Crystal	Space group	Case	Functional	Remark	Result
Ca2Pd3Si	R-3m	-	DFT-LDA	doubtful: it includes the strain energy of another functional's geometry	ΔE_f -0.86 eV per atom
rhombohedral GeTe	-	under +0.75% shear between [0001] and [1-100]	optB88-vdW	-	lowest zone-center optical phonon frequency (negative if imaginary) 96.74 cm^-1